Calculated properties

Within r2SCAN, a free-standing 0.84 nm thick (10-10) film of MoP (P-6m2) (6 atomic layers, unlike faces with the top one P-terminated, with 9.7 O atoms/nm² adsorbed in an ordered layer on the top face) (remark: not checked against measurements) is found to have an adsorption energy per O atom (against ½ O2, negative if bound, without zero-point energy) of -2.09 eV.